DFT results

According to LAK on r²SCAN geometries, an O atom (neighbours Ga at 1.85 Å (which has 3 O), Ga at 1.88 Å (4 O), In at 2.27 Å (5 O); 2.92 Å from the defect) at an O vacancy (charge +1; the missing O was bonded to 2 Ga and 1 Zn; nearest metals Ga at 1.7 Å, Ga at 1.9 Å, Zn at 2.3 Å, Ga at 3.6 Å and In at 3.8 Å) in low-density non-crystalline InGaZnO₄ (mass density 4.75 g/cm³) (remark: a learned potential made the glass; this form is never the stable one in HSE06) has a s-orbital spin population in the atom's PAW sphere of 0.005 electrons and an α minus β p-electron population in the atom's PAW sphere of 0.053 electrons.